Within DFT-PBEsol, the band of the O-H stretch of OH bonded to C and Hf (one mode per cell) at the reacting site after the step O-HfCl3* + glycol → O-HfCl2(OCH2CH2OH)* + HCl (earlier: HfCl4 binds at O-H and loses Cl as HCl) on α-cristobalite SiO2(101) with 4.9 single silanols per nm² (1.6 nm² cell) (remark: another conformer than in r2SCAN+rVV10; the product may have lower forms) is found to have a mean length of the bonds involved in the stretch of 0.975 Å.